Q: What does r2SCAN+rVV10 give for ThPdBaTe₃ (space group Cmcm)?
A: The number of 5p electrons per barium atom in filled states is 6.0, the occupied Ba 5p band center relative to the valence band maximum is -13.92 eV, the number of 4d electrons per palladium atom in filled states is 9.5, the occupied Pd 4d band center relative to the valence band maximum is -2.29 eV, the number of 6d electrons per thorium atom in filled states is 2.6 and the number of 5f electrons per thorium atom in filled states is 0.6.

Q: What does r2SCAN+rVV10 give for K₃Gd(C₂O₄)₃·3H₂O (space group P-1)?
A: The number of 3p electrons per potassium atom in filled states is 6.0, the occupied K 3p band center relative to the valence band maximum is -11.11 eV, the number of 5d electrons per gadolinium atom in filled states is 1.2, the occupied Gd 5d band center relative to the valence band maximum is -3.98 eV, the number of 4f electrons per gadolinium atom in filled states is 7.0 and the occupied Gd 4f band center relative to the valence band maximum is -2.40 eV.